When the (112̄0) facet of Al3 Cu1 Ni1 (P3m1) (4.1 Å slab) is calculated with DFT-PBEsol, the surface energy is 1.58 J/m².